DFT results

When LiAlSiGeO6 in P2 (-0.5% biaxial strain in the (010) plane) is calculated with evGW0@r²SCAN, the theoretical direct gap Eg,dir is 8.119 eV.